Calculated properties

Task: estimate the DFT (r2SCAN) result for ZrPdGe [Pnma].
Answer: unscreened plasma frequency 0.94 eV, root mean square (RMS) electron velocity on the Fermi surface 3.25 ×10⁵ m/s, product of electrical resistivity ρ and carrier mean free path λ 183 ×10⁻¹⁶ Ω m², smallest principal plasma frequency 0.83 eV, plasma frequency along the direction where it is highest 1.11 eV and resistivity × MFP along the best axis 130 ×10⁻¹⁶ Ω m²

Task: estimate the DFT (r2SCAN) result for La<sub>3</sub>Ni<sub>2</sub>Si<sub>4</sub>Zn<sub>2</sub> [Immm, #71].
Answer: unscreened plasma frequency 3.20 eV, root mean square (RMS) electron velocity on the Fermi surface 3.71 ×10⁵ m/s, product of electrical resistivity ρ and carrier mean free path λ 20.1 ×10⁻¹⁶ Ω m², smallest principal plasma frequency 2.61 eV, plasma frequency along the direction where it is highest 3.74 eV and resistivity × MFP along the best axis 14.8 ×10⁻¹⁶ Ω m²

Q: What does DFT (r2SCAN) give for InNiScZn [F-43m, #216]?
A: The unscreened plasma frequency is 4.31 eV, the root mean square (RMS) electron velocity on the Fermi surface is 5.16 ×10⁵ m/s and the product of electrical resistivity ρ and carrier mean free path λ is 14.1 ×10⁻¹⁶ Ω m².

Q: What does DFT (r2SCAN) give for NbP<sub>2</sub>Ti<sub>2</sub> [P4/mbm, #127]?
A: The unscreened plasma frequency is 3.92 eV, the root mean square (RMS) electron velocity on the Fermi surface is 3.79 ×10⁵ m/s, the product of electrical resistivity ρ and carrier mean free path λ is 13.6 ×10⁻¹⁶ Ω m², the smallest principal plasma frequency is 3.20 eV, the plasma frequency along the direction where it is highest is 4.23 eV and the resistivity × MFP along the best axis is 12.5 ×10⁻¹⁶ Ω m².